DFT results

r²SCAN gives a random alloy of (LaxGd1−x)2O3 (x = 0.125) [#164] a mean La–O NN distance of 2.49 Å and a mean Gd–O NN distance of 2.42 Å.

r²SCAN predicts that a random alloy of Nb3Te0.75Ga0.25 [Pm-3n] has a mean Nb–Te NN distance of 2.94 Å and a mean Nb–Ga NN distance of 2.90 Å.

r²SCAN gives a random alloy of Pt3In0.25Mn0.75 [Pm-3m] a mean Pt–In NN distance of 2.82 Å and a mean Pt–Mn NN distance of 2.77 Å.

r²SCAN predicts that a random alloy of LaY0.75Pd0.25O3 [Pnma] has a mean Y–O NN distance of 2.25 Å and a mean Pd–O NN distance of 2.15 Å.